First-principles data

wurtzite AlN (space group P63mc), Si on Al's site next to a vacancy of N, charge -3, spin 1/2, about Cs symmetry, nucleus: N with 3 Al at 1.80 to 1.82 Å, 2.66 Å from the atom with the most spin, mean of 2 alike
functional: HSE06
isotropic ¹⁴N hfcc: 27.1 MHz
¹⁴N anisotropic hyperfine constant b (A∥ = a + 2b): 4.54 MHz
spin density integrated over the atom's Voronoi cell: 0.094 electrons
l = 0 projected spin population in the atom's PAW sphere: 0.010 electrons
integrated p spin density inside the atomic PAW sphere: 0.061 electrons